Relaxed structures from a DFT study of Hf in place of Zn at the 180° domain wall on (21-30) in wurtzite ZnO

They can include metastable forms and reference structures, such as a clean host or a free molecule. Learned potentials proposed many of the starting structures, and made any amorphous part.

The defect with the wall at one place (HfO108Zn107, charge +2), relaxed in r2SCAN+rVV10:
216
Lattice="10.3901 0 0 0 8.5351 0 -0.0003 3.0373 28.6637" pbc="T T T"
O 2.823 0.244 0.386
O 8.021 0.247 0.4
Zn 4.848 0.252 0.42
Zn 10.044 0.253 0.431
O 0.232 2.062 0.754
Zn 2.257 2.051 0.776
O 5.422 2.062 0.753
Zn 7.446 2.052 0.784
O 2.826 5.739 1.46
Zn 4.849 5.738 1.49
O 8.024 5.741 1.469
Zn 10.045 5.739 1.495
O 0.258 7.559 1.798
Zn 2.23 7.56 1.8
O 5.449 7.56 1.794
Zn 7.42 7.56 1.806
O 2.856 2.687 2.503
Zn 4.825 2.684 2.511
O 8.052 2.688 2.508
Zn 10.021 2.683 2.512
O 0.262 4.505 2.857
Zn 2.231 4.514 2.859
O 5.455 4.507 2.855
Zn 7.425 4.513 2.863
O 2.858 8.176 3.553
Zn 4.827 8.175 3.566
O 8.054 8.177 3.557
Zn 10.023 8.175 3.568
O 0.263 1.464 3.91
Zn 2.233 1.464 3.919
O 5.457 1.464 3.91
Zn 7.427 1.465 3.92
O 2.861 5.123 4.614
Zn 4.83 5.121 4.619
O 8.057 5.124 4.615
Zn 10.026 5.12 4.62
O 0.266 6.947 4.958
O 5.459 6.949 4.958
Zn 2.237 6.952 4.96
Zn 7.431 6.952 4.96
O 2.862 2.075 5.675
Zn 4.833 2.072 5.672
O 8.058 2.076 5.675
Zn 10.029 2.071 5.672
O 0.265 3.899 6.018
Zn 2.233 3.903 6.012
O 5.459 3.9 6.018
Zn 7.428 3.903 6.011
O 2.86 7.56 6.723
Zn 4.829 7.56 6.712
O 8.055 7.56 6.721
Zn 10.025 7.559 6.71
O 0.261 0.847 7.078
Zn 2.23 0.849 7.067
O 5.456 0.848 7.079
Zn 7.425 0.848 7.064
O 2.858 4.517 7.778
Zn 4.827 4.51 7.771
O 8.053 4.517 7.776
Zn 10.023 4.509 7.769
O 0.26 6.335 8.123
Zn 2.229 6.34 8.122
O 5.452 6.336 8.128
Zn 7.421 6.339 8.116
O 2.853 1.462 8.841
Zn 4.824 1.462 8.83
O 8.049 1.463 8.837
Zn 10.02 1.462 8.829
Zn 2.255 3.284 9.142
Zn 7.444 3.283 9.136
O 0.233 3.281 9.164
O 5.422 3.283 9.169
Zn 10.045 6.974 9.844
O 2.824 6.958 9.884
Zn 4.85 6.971 9.854
O 8.022 6.964 9.872
O 0.229 8.777 10.24
Zn 2.255 8.77 10.215
O 5.419 8.778 10.243
Zn 7.443 8.771 10.206
Zn 0.255 3.904 11.002
O 2.283 3.895 11.031
Zn 5.45 3.907 11.009
O 7.478 3.895 11.02
Zn 2.859 5.7 11.368
O 4.884 5.716 11.387
Zn 8.048 5.702 11.35
O 10.078 5.713 11.372
Zn 0.266 9.39 12.08
O 2.292 9.387 12.104
Zn 5.463 9.394 12.085
O 7.489 9.388 12.09
Zn 2.904 2.67 12.388
O 4.874 2.682 12.436
Zn 8.094 2.671 12.377
O 10.067 2.677 12.425
Zn 0.323 6.341 13.07
O 2.289 6.338 13.15
Zn 5.513 6.344 13.095
O 7.482 6.34 13.125
Zn 8.111 8.161 13.437
Zn 2.922 8.165 13.455
O 4.89 8.164 13.501
O 10.084 8.153 13.495
Zn 0.349 3.29 14.136
O 2.312 3.291 14.202
Zn 5.536 3.296 14.157
O 7.504 3.292 14.183
Zn 2.954 5.113 14.503
Zn 8.133 5.114 14.477
O 10.105 5.112 14.526
O 4.916 5.122 14.551
Zn 0.358 8.774 15.2
Zn 5.555 8.781 15.217
O 7.524 8.77 15.242
O 2.321 8.773 15.266
Zn 8.144 2.061 15.534
Zn 2.969 2.062 15.555
O 4.933 2.075 15.603
O 10.119 2.068 15.582
Zn 0.404 5.781 16.173
O 2.351 5.724 16.328
Zn 5.578 5.749 16.257
O 7.554 5.742 16.28
Zn 2.992 7.563 16.629
Zn 8.173 7.569 16.614
O 4.953 7.563 16.664
O 10.152 7.556 16.679
Zn 0.415 2.623 17.275
Zn 5.587 2.663 17.331
O 7.566 2.665 17.344
O 2.366 2.692 17.372
Zn 3.079 4.488 17.632
Zn 8.097 4.492 17.623
O 5.019 4.521 17.731
O 10.165 4.518 17.698
O 2.371 8.156 18.431
Zn 5.601 8.18 18.389
O 7.581 8.178 18.402
Zn 0.42 8.262 18.357
Zn 3.015 9.997 18.757
O 4.975 10 18.77
Zn 8.186 10.009 18.756
O 10.171 10.05 18.779
Hf 0.344 5.134 19.473
O 2.318 5.12 19.47
Zn 5.684 5.122 19.47
O 7.725 5.116 19.468
O 5.027 6.936 19.824
Zn 3.086 7.008 19.839
Zn 8.1 7.018 19.845
O 10.172 6.985 19.832
O 2.38 10.617 20.522
Zn 5.596 10.586 20.536
O 7.576 10.583 20.527
Zn 0.429 10.532 20.564
Zn 3.083 3.859 20.938
O 5.023 3.916 20.865
Zn 8.099 3.856 20.947
O 10.168 3.9 20.891
O 2.366 7.546 21.564
Zn 5.588 7.564 21.63
O 7.566 7.555 21.606
Zn 0.417 7.612 21.703
O 4.957 9.39 21.935
Zn 2.996 9.385 21.968
Zn 8.16 9.389 21.991
O 10.138 9.403 21.96
O 2.354 4.507 22.611
Zn 5.579 4.517 22.691
O 7.554 4.507 22.661
Zn 0.408 4.511 22.782
Zn 2.985 6.338 23.028
O 4.945 6.339 22.993
Zn 8.164 6.336 23.047
O 10.141 6.328 22.98
O 2.329 9.991 23.687
Zn 5.549 9.995 23.741
O 7.52 9.993 23.712
Zn 0.365 9.996 23.773
O 4.922 3.291 24.04
Zn 2.962 3.279 24.079
Zn 8.138 3.277 24.108
O 10.109 3.28 24.066
O 2.308 6.939 24.739
Zn 0.344 6.947 24.807
O 7.511 6.941 24.76
Zn 5.542 6.95 24.795
Zn 2.938 8.764 25.135
O 4.903 8.772 25.103
O 10.096 8.764 25.11
Zn 8.126 8.766 25.15
O 2.291 3.9 25.789
O 7.483 3.901 25.817
Zn 0.324 3.894 25.878
Zn 5.513 3.899 25.85
Zn 2.917 5.722 26.195
O 4.885 5.725 26.155
Zn 8.109 5.721 26.21
O 10.08 5.719 26.158
Zn 0.304 9.384 26.918
O 2.275 9.378 26.856
Zn 5.497 9.388 26.909
O 7.469 9.38 26.872
Zn 2.867 11.201 27.207
O 4.89 11.207 27.199
Zn 8.055 11.2 27.225
O 10.084 11.2 27.211
O 2.287 6.343 27.906
O 7.482 6.345 27.919
Zn 0.259 6.358 27.936
Zn 5.453 6.358 27.932
Zn 2.854 8.152 28.282
O 4.881 8.164 28.27
Zn 8.046 8.153 28.293
O 10.075 8.162 28.275

The defect with the wall at one place (HfO108Zn107, charge +2), relaxed in r2SCAN+rVV10:
216
Lattice="10.3901 0 0 0 8.5351 0 -0.0003 3.0373 28.6637" pbc="T T T"
O 2.907 0.243 0.388
O 8.102 0.242 0.399
Zn 4.936 0.255 0.377
Zn 10.131 0.252 0.369
Zn 2.338 2.05 0.718
Zn 7.527 2.048 0.736
O 0.307 2.061 0.74
O 5.501 2.064 0.755
Zn 10.118 5.738 1.448
O 2.895 5.736 1.458
Zn 4.922 5.742 1.453
O 8.092 5.734 1.471
Zn 2.29 7.554 1.744
O 0.317 7.56 1.794
O 5.51 7.565 1.804
Zn 7.48 7.553 1.756
Zn 10.06 2.689 2.437
O 2.902 2.688 2.493
Zn 4.871 2.692 2.463
O 8.094 2.686 2.518
Zn 2.272 4.51 2.805
Zn 7.461 4.513 2.823
O 0.299 4.502 2.863
O 5.494 4.512 2.869
Zn 4.846 8.18 3.524
Zn 10.033 8.173 3.503
O 2.878 8.176 3.551
O 8.071 8.174 3.57
Zn 2.249 1.462 3.845
O 0.277 1.461 3.894
O 5.466 1.47 3.919
Zn 7.428 1.46 3.871
O 2.857 5.119 4.61
Zn 4.826 5.13 4.585
O 8.061 5.121 4.634
Zn 10.024 5.122 4.568
Zn 2.237 6.944 4.902
Zn 7.412 6.945 4.922
O 0.262 6.951 4.949
O 5.448 6.959 4.971
Zn 9.975 2.13 5.539
O 2.827 2.091 5.648
Zn 4.803 2.098 5.625
O 8.029 2.072 5.696
O 0.228 3.905 6.047
Zn 2.207 3.917 5.982
O 5.428 3.911 6.031
Zn 7.389 3.911 5.996
Zn 9.964 7.506 6.642
O 2.815 7.549 6.712
Zn 4.793 7.547 6.699
O 8.014 7.575 6.739
Zn 2.281 0.84 6.989
Zn 7.302 0.836 7
O 0.215 0.866 7.065
O 5.362 0.87 7.099
Zn 9.96 4.61 7.725
O 2.799 4.527 7.769
Zn 4.779 4.529 7.756
O 8.009 4.503 7.798
O 5.405 6.348 8.137
Zn 7.365 6.343 8.124
O 0.209 6.399 8.146
Zn 2.194 6.358 8.122
O 2.652 1.464 8.835
Zn 4.694 1.47 8.837
O 8.065 1.467 8.836
Hf 10.038 1.482 8.84
O 0.208 3.334 9.199
O 5.353 3.284 9.19
Zn 2.279 3.366 9.212
Zn 7.294 3.353 9.204
O 2.804 6.931 9.894
Zn 4.784 6.935 9.903
Zn 9.952 6.88 9.931
O 8 6.964 9.888
O 5.358 8.8 10.23
Zn 2.28 8.739 10.314
Zn 7.298 8.741 10.303
O 0.213 8.783 10.258
O 8.015 3.892 10.93
O 2.816 3.903 10.973
Zn 4.793 3.912 10.997
Zn 9.963 3.96 11.07
O 5.424 5.738 11.301
Zn 7.385 5.731 11.334
O 0.243 5.75 11.326
Zn 2.222 5.736 11.357
O 2.828 9.39 12.027
O 8.028 9.389 11.977
Zn 4.803 9.399 12.057
Zn 9.973 9.393 12.149
O 0.241 2.675 12.346
Zn 2.218 2.683 12.413
O 5.437 2.686 12.358
Zn 7.397 2.684 12.395
O 2.862 6.34 13.078
Zn 4.833 6.342 13.107
O 8.053 6.337 13.052
Zn 10.017 6.343 13.139
O 0.274 8.162 13.432
O 5.461 8.173 13.405
Zn 7.421 8.16 13.444
Zn 2.245 8.159 13.474
O 2.873 3.288 14.126
O 8.076 3.286 14.104
Zn 4.841 3.297 14.162
Zn 10.04 3.294 14.173
O 0.288 5.111 14.476
Zn 2.257 5.113 14.516
O 5.481 5.119 14.469
Zn 7.446 5.11 14.5
O 2.902 8.783 15.182
Zn 4.872 8.781 15.216
O 8.094 8.781 15.155
Zn 10.061 8.776 15.245
O 0.306 2.066 15.524
O 5.501 2.071 15.521
Zn 2.276 2.068 15.576
Zn 7.468 2.068 15.56
O 2.917 5.726 16.237
O 8.111 5.724 16.221
Zn 4.889 5.735 16.275
Zn 10.082 5.731 16.284
O 0.302 7.547 16.578
Zn 2.331 7.546 16.591
Zn 7.52 7.547 16.573
O 5.496 7.554 16.564
O 2.905 2.692 17.285
Zn 4.934 2.705 17.297
O 8.1 2.689 17.271
Zn 10.128 2.705 17.302
O 0.311 4.509 17.641
O 5.506 4.511 17.635
Zn 7.533 4.499 17.648
Zn 2.341 4.5 17.659
O 2.368 8.165 18.43
Zn 5.54 8.172 18.45
O 7.566 8.162 18.415
Zn 0.345 8.172 18.461
Zn 2.942 9.971 18.813
O 4.967 9.981 18.783
Zn 8.131 9.97 18.805
O 10.157 9.981 18.785
Zn 0.344 5.123 19.525
O 2.366 5.125 19.499
Zn 5.54 5.122 19.52
O 7.563 5.122 19.49
Zn 2.969 6.944 19.836
O 4.941 6.944 19.824
Zn 8.16 6.944 19.829
O 10.131 6.943 19.829
Zn 0.369 10.603 20.542
O 2.338 10.608 20.538
Zn 5.565 10.603 20.542
O 7.534 10.606 20.534
Zn 2.965 3.897 20.893
O 4.935 3.891 20.886
Zn 8.159 3.897 20.889
O 10.128 3.89 20.887
Zn 0.368 7.559 21.599
O 2.337 7.561 21.587
Zn 5.564 7.56 21.596
O 7.532 7.56 21.583
O 4.933 9.384 21.941
Zn 8.158 9.384 21.949
O 10.128 9.383 21.941
Zn 2.963 9.384 21.951
O 2.334 4.509 22.645
Zn 5.561 4.506 22.65
O 7.529 4.508 22.644
Zn 0.365 4.505 22.65
Zn 2.96 6.336 22.991
O 4.932 6.333 22.989
Zn 8.154 6.337 22.99
O 10.125 6.332 22.989
Zn 0.361 9.991 23.702
O 2.333 9.996 23.705
Zn 5.557 9.992 23.703
O 7.528 9.995 23.704
Zn 2.963 3.287 24.041
O 4.932 3.285 24.049
Zn 8.158 3.288 24.042
O 10.126 3.284 24.048
Zn 0.365 6.944 24.741
Zn 5.561 6.945 24.743
O 2.335 6.945 24.752
O 7.53 6.944 24.753
Zn 2.965 8.769 25.095
O 4.934 8.768 25.11
Zn 8.16 8.769 25.097
O 10.129 8.767 25.109
Zn 0.366 3.895 25.8
O 2.336 3.902 25.806
Zn 5.562 3.896 25.802
O 7.531 3.902 25.808
Zn 2.968 5.724 26.147
O 4.937 5.722 26.159
Zn 8.159 5.725 26.153
O 10.129 5.72 26.154
Zn 0.368 9.383 26.86
O 2.339 9.384 26.867
Zn 5.564 9.383 26.862
O 7.535 9.382 26.871
Zn 2.943 11.204 27.167
O 4.965 11.204 27.2
Zn 8.132 11.204 27.173
O 10.155 11.202 27.195
O 2.365 6.349 27.903
O 7.562 6.343 27.915
Zn 0.341 6.36 27.876
Zn 5.537 6.357 27.885
Zn 2.943 8.156 28.237
Zn 8.132 8.155 28.245
O 4.967 8.164 28.274
O 10.157 8.163 28.271

The defect with the wall at one place (HfO108Zn107, charge +2), relaxed in r2SCAN+rVV10:
216
Lattice="10.3901 0 0 0 8.5351 0 -0.0003 3.0373 28.6637" pbc="T T T"
O 2.862 0.247 0.389
Zn 4.888 0.25 0.392
O 8.058 0.248 0.391
Zn 10.085 0.249 0.393
O 0.267 2.057 0.748
O 5.46 2.058 0.749
Zn 2.294 2.054 0.753
Zn 7.487 2.053 0.753
O 2.865 5.741 1.462
Zn 4.89 5.737 1.464
O 8.061 5.742 1.462
Zn 10.086 5.737 1.462
O 0.291 7.559 1.789
Zn 2.263 7.561 1.777
O 5.485 7.56 1.79
Zn 7.457 7.56 1.775
O 2.888 2.687 2.502
Zn 4.857 2.683 2.485
O 8.083 2.688 2.501
Zn 10.052 2.682 2.482
O 0.293 4.504 2.848
Zn 2.263 4.513 2.834
Zn 7.456 4.513 2.83
O 5.486 4.506 2.852
Zn 4.855 8.175 3.539
Zn 10.05 8.173 3.537
O 2.886 8.176 3.554
O 8.082 8.176 3.551
O 0.29 1.461 3.903
Zn 2.259 1.464 3.892
O 5.483 1.464 3.908
Zn 7.452 1.463 3.888
O 2.886 5.124 4.612
Zn 4.853 5.122 4.593
O 8.081 5.125 4.606
Zn 10.049 5.121 4.586
Zn 2.259 6.951 4.936
Zn 7.453 6.951 4.931
O 0.288 6.946 4.954
O 5.482 6.949 4.957
Zn 4.852 2.072 5.646
Zn 10.048 2.069 5.64
O 2.882 2.075 5.673
O 8.078 2.075 5.667
O 0.286 3.896 6.005
Zn 2.253 3.902 5.985
O 5.476 3.901 6.017
Zn 7.443 3.9 5.974
O 2.876 7.558 6.724
Zn 4.845 7.562 6.688
O 8.074 7.559 6.717
Zn 10.043 7.557 6.685
Zn 2.247 0.847 7.04
Zn 7.438 0.845 7.03
O 0.279 0.845 7.071
O 5.471 0.849 7.078
Zn 4.841 4.516 7.747
Zn 10.034 4.514 7.725
O 2.872 4.517 7.777
O 8.069 4.519 7.76
O 0.275 6.331 8.126
Zn 2.245 6.339 8.103
O 5.465 6.34 8.129
Zn 7.431 6.336 8.087
O 2.871 1.46 8.84
Zn 4.844 1.466 8.811
O 8.06 1.462 8.827
Zn 10.026 1.464 8.793
O 0.249 3.283 9.147
Zn 2.277 3.278 9.116
Zn 7.45 3.281 9.091
O 5.435 3.29 9.171
Zn 4.864 6.979 9.84
Zn 10.05 6.981 9.822
O 2.837 6.948 9.888
O 8.04 6.955 9.864
O 0.248 8.784 10.224
Zn 2.282 8.761 10.192
O 5.433 8.787 10.248
Zn 7.451 8.76 10.172
Zn 0.284 3.983 10.915
O 2.297 3.888 11.043
Zn 5.494 3.931 10.99
O 7.533 3.908 10.993
Zn 2.902 5.696 11.367
O 4.922 5.727 11.39
Zn 8.065 5.722 11.353
O 10.107 5.741 11.412
Zn 0.301 9.344 12.044
O 2.316 9.395 12.103
Zn 5.51 9.382 12.088
O 7.549 9.369 12.073
Zn 3.02 2.645 12.32
Zn 8.047 2.658 12.329
O 4.963 2.697 12.449
O 10.116 2.7 12.419
Zn 0.377 6.442 13.074
Zn 5.549 6.357 13.103
O 7.529 6.351 13.127
O 2.328 6.326 13.151
Zn 2.967 8.171 13.468
O 4.93 8.174 13.5
Zn 8.135 8.178 13.478
O 10.121 8.22 13.522
Hf 0.316 3.314 14.192
O 2.286 3.293 14.187
Zn 5.649 3.299 14.188
O 7.687 3.287 14.182
O 4.996 5.111 14.545
Zn 3.055 5.176 14.557
Zn 8.068 5.185 14.563
O 10.141 5.16 14.556
O 2.355 8.788 15.244
Zn 0.407 8.712 15.296
Zn 5.569 8.761 15.264
O 7.547 8.755 15.254
O 4.999 2.091 15.584
O 10.145 2.08 15.611
Zn 3.058 2.033 15.651
Zn 8.072 2.031 15.662
O 2.348 5.718 16.285
Zn 5.571 5.736 16.348
O 7.548 5.726 16.326
Zn 0.4 5.786 16.422
Zn 2.98 7.556 16.686
O 4.941 7.56 16.659
Zn 8.144 7.56 16.711
O 10.121 7.575 16.685
O 2.345 2.678 17.333
Zn 5.567 2.688 17.41
O 7.544 2.679 17.382
Zn 0.399 2.684 17.503
Zn 2.976 4.509 17.746
O 4.936 4.511 17.713
O 10.133 4.501 17.701
Zn 8.155 4.508 17.765
O 2.326 8.164 18.407
O 7.517 8.167 18.433
Zn 0.364 8.168 18.491
Zn 5.547 8.166 18.459
Zn 2.959 9.987 18.805
O 4.921 9.997 18.764
Zn 8.134 9.986 18.833
O 10.108 9.986 18.79
Zn 0.346 5.117 19.527
O 2.312 5.115 19.459
Zn 5.544 5.12 19.515
O 7.514 5.117 19.481
O 4.908 6.944 19.824
O 10.1 6.936 19.831
Zn 2.942 6.941 19.857
Zn 8.129 6.944 19.873
O 2.305 10.604 20.52
O 7.497 10.605 20.547
Zn 0.338 10.599 20.595
Zn 5.527 10.604 20.568
Zn 2.932 3.897 20.906
O 4.899 3.896 20.876
Zn 8.123 3.896 20.922
O 10.094 3.889 20.878
Zn 0.328 7.549 21.626
O 2.296 7.555 21.579
Zn 5.52 7.555 21.618
O 7.49 7.556 21.595
O 4.89 9.381 21.937
O 10.085 9.372 21.947
Zn 2.922 9.382 21.964
Zn 8.114 9.38 21.98
O 2.291 4.507 22.633
O 7.485 4.509 22.647
Zn 0.322 4.503 22.67
Zn 5.515 4.505 22.666
Zn 2.917 6.334 23.014
O 4.886 6.331 22.991
Zn 8.111 6.334 23.024
O 10.081 6.326 22.995
Zn 0.317 9.988 23.732
O 2.288 9.993 23.697
Zn 5.51 9.991 23.724
O 7.48 9.994 23.71
O 4.883 3.284 24.043
O 10.079 3.281 24.044
Zn 2.916 3.286 24.059
Zn 8.11 3.285 24.067
Zn 0.318 6.941 24.771
O 2.287 6.943 24.751
Zn 5.511 6.942 24.768
O 7.48 6.944 24.759
Zn 2.915 8.768 25.117
O 4.883 8.766 25.105
Zn 8.11 8.767 25.125
O 10.079 8.763 25.109
Zn 0.314 3.892 25.822
O 2.284 3.901 25.801
Zn 5.508 3.893 25.82
O 7.479 3.901 25.808
Zn 2.914 5.723 26.174
O 4.883 5.718 26.158
Zn 8.109 5.722 26.178
O 10.078 5.716 26.159
Zn 0.315 9.382 26.884
O 2.286 9.383 26.866
Zn 5.508 9.382 26.881
O 7.479 9.383 26.871
Zn 2.881 11.206 27.191
O 4.905 11.201 27.194
Zn 8.075 11.205 27.195
O 10.101 11.2 27.195
O 2.312 6.348 27.91
O 7.505 6.349 27.912
Zn 0.285 6.352 27.906
Zn 5.478 6.352 27.906
Zn 2.883 8.157 28.263
O 4.909 8.159 28.267
Zn 8.077 8.156 28.265
O 10.104 8.158 28.267

The defect with the wall at one place (HfO108Zn107, charge +2), relaxed in r2SCAN+rVV10:
216
Lattice="10.3901 0 0 0 8.5351 0 -0.0003 3.0373 28.6637" pbc="T T T"
O 2.867 0.247 0.391
Zn 4.894 0.249 0.393
O 8.063 0.248 0.392
Zn 10.09 0.249 0.394
O 0.273 2.057 0.746
O 5.465 2.057 0.747
Zn 2.299 2.055 0.752
Zn 7.492 2.054 0.751
O 2.872 5.741 1.464
Zn 4.897 5.737 1.465
O 8.068 5.742 1.464
Zn 10.093 5.736 1.464
O 0.298 7.558 1.789
Zn 2.27 7.56 1.778
O 5.492 7.559 1.79
Zn 7.463 7.56 1.776
O 2.895 2.689 2.5
Zn 4.864 2.684 2.482
O 8.09 2.69 2.498
Zn 10.06 2.683 2.48
Zn 2.271 4.514 2.839
Zn 7.464 4.513 2.835
O 0.301 4.505 2.85
O 5.494 4.506 2.854
Zn 4.863 8.173 3.54
Zn 10.059 8.171 3.539
O 2.895 8.174 3.555
O 8.091 8.175 3.552
O 0.299 1.46 3.898
Zn 2.268 1.464 3.888
O 5.492 1.463 3.902
Zn 7.461 1.463 3.884
O 2.895 5.124 4.617
Zn 4.864 5.123 4.595
O 8.091 5.125 4.611
Zn 10.059 5.122 4.59
Zn 2.269 6.952 4.939
Zn 7.463 6.952 4.932
O 0.298 6.947 4.958
O 5.492 6.95 4.96
Zn 4.863 2.073 5.639
Zn 10.058 2.069 5.633
O 2.894 2.076 5.666
O 8.088 2.077 5.661
O 0.297 3.894 6.007
Zn 2.267 3.901 5.995
O 5.489 3.9 6.019
Zn 7.457 3.901 5.984
O 2.888 7.561 6.728
Zn 4.859 7.56 6.695
O 8.085 7.562 6.719
Zn 10.055 7.555 6.693
Zn 2.259 0.853 7.037
Zn 7.45 0.851 7.026
O 0.29 0.848 7.063
O 5.483 0.853 7.071
Zn 4.846 4.518 7.742
Zn 10.051 4.514 7.725
O 2.879 4.509 7.787
O 8.083 4.513 7.771
O 0.284 6.332 8.132
Zn 2.253 6.336 8.095
O 5.474 6.339 8.135
Zn 7.441 6.334 8.079
O 2.876 1.468 8.834
Zn 4.845 1.465 8.799
O 8.073 1.471 8.82
Zn 10.039 1.464 8.783
Zn 7.425 3.286 9.119
O 0.286 3.285 9.174
Zn 2.259 3.29 9.167
O 5.465 3.292 9.184
O 2.864 6.941 9.903
O 8.076 6.947 9.873
Zn 4.837 6.958 9.864
Zn 10.042 6.953 9.855
Zn 7.456 8.761 10.149
O 0.251 8.777 10.208
Zn 2.281 8.766 10.175
O 5.439 8.779 10.224
Zn 10.015 3.987 10.809
Zn 4.891 3.949 10.893
O 8.033 3.921 10.912
O 2.86 3.898 10.958
Zn 7.457 5.745 11.238
O 0.244 5.739 11.32
Zn 2.287 5.711 11.265
O 5.443 5.751 11.302
Zn 0.28 9.355 12.023
O 2.301 9.382 12.095
Zn 5.495 9.377 12.06
O 7.538 9.371 12.053
Zn 7.952 2.663 12.345
Zn 2.997 2.603 12.387
O 10.132 2.694 12.427
O 4.995 2.687 12.454
Zn 5.511 6.365 13.142
O 7.553 6.351 13.124
Zn 0.311 6.451 13.117
O 2.318 6.324 13.162
Zn 2.947 8.153 13.459
O 4.914 8.18 13.491
Zn 8.117 8.179 13.462
O 10.103 8.236 13.515
Hf 0.301 3.313 14.188
O 2.277 3.288 14.187
Zn 5.628 3.299 14.189
O 7.669 3.289 14.185
Zn 3.035 5.179 14.549
O 4.978 5.111 14.55
Zn 8.05 5.19 14.556
O 10.122 5.162 14.556
O 2.344 8.788 15.239
O 7.533 8.757 15.244
Zn 0.395 8.717 15.291
Zn 5.555 8.766 15.257
O 4.987 2.093 15.59
O 10.131 2.079 15.611
Zn 3.047 2.026 15.662
Zn 8.063 2.028 15.662
O 2.337 5.714 16.287
O 7.536 5.725 16.326
Zn 5.56 5.737 16.356
Zn 0.39 5.787 16.426
Zn 2.969 7.555 16.68
O 4.93 7.563 16.652
Zn 8.132 7.561 16.701
O 10.11 7.577 16.678
O 2.333 2.678 17.337
Zn 5.56 2.689 17.414
O 7.536 2.678 17.381
Zn 0.386 2.684 17.5
Zn 2.967 4.508 17.748
O 4.927 4.51 17.717
O 10.123 4.501 17.701
Zn 8.146 4.509 17.764
O 2.318 8.163 18.404
O 7.509 8.166 18.427
Zn 0.355 8.168 18.486
Zn 5.539 8.167 18.455
Zn 2.951 9.985 18.807
O 4.913 9.996 18.766
Zn 8.127 9.984 18.832
O 10.1 9.985 18.79
Zn 0.34 5.117 19.527
O 2.305 5.115 19.462
Zn 5.538 5.121 19.517
O 7.508 5.116 19.482
O 4.902 6.945 19.822
O 10.095 6.937 19.828
Zn 2.935 6.942 19.855
Zn 8.123 6.945 19.869
O 2.299 10.603 20.521
O 7.492 10.604 20.546
Zn 0.333 10.598 20.594
Zn 5.522 10.603 20.569
Zn 2.927 3.896 20.908
O 4.894 3.895 20.878
Zn 8.118 3.895 20.922
O 10.089 3.889 20.879
Zn 0.324 7.549 21.624
O 2.293 7.555 21.578
Zn 5.517 7.555 21.616
O 7.487 7.556 21.593
O 4.887 9.38 21.938
O 10.081 9.372 21.948
Zn 2.919 9.381 21.965
Zn 8.11 9.38 21.98
O 2.289 4.507 22.635
O 7.483 4.508 22.648
Zn 0.32 4.503 22.671
Zn 5.513 4.505 22.667
Zn 2.915 6.334 23.013
O 4.884 6.331 22.99
Zn 8.109 6.334 23.022
O 10.079 6.326 22.994
Zn 0.316 9.987 23.732
O 2.286 9.993 23.699
Zn 5.508 9.99 23.725
O 7.479 9.993 23.711
O 4.883 3.283 24.044
O 10.079 3.28 24.045
Zn 2.915 3.286 24.06
Zn 8.11 3.285 24.068
Zn 0.318 6.941 24.77
O 2.287 6.944 24.751
Zn 5.511 6.943 24.767
O 7.481 6.944 24.758
Zn 2.916 8.768 25.118
O 4.883 8.766 25.107
Zn 8.11 8.767 25.125
O 10.079 8.763 25.11
Zn 0.315 3.892 25.822
O 2.286 3.901 25.803
Zn 5.509 3.893 25.821
O 7.48 3.901 25.809
Zn 2.915 5.723 26.173
O 4.884 5.718 26.157
Zn 8.11 5.723 26.177
O 10.08 5.716 26.158
Zn 0.317 9.381 26.884
O 2.289 9.383 26.868
Zn 5.51 9.382 26.882
O 7.482 9.383 26.873
Zn 2.883 11.206 27.193
O 4.908 11.201 27.195
Zn 8.078 11.206 27.195
O 10.103 11.2 27.195
O 2.315 6.35 27.909
O 7.508 6.35 27.911
Zn 0.288 6.352 27.905
Zn 5.481 6.352 27.905
Zn 2.886 8.158 28.265
O 4.913 8.159 28.268
Zn 8.081 8.157 28.267
O 10.108 8.157 28.268
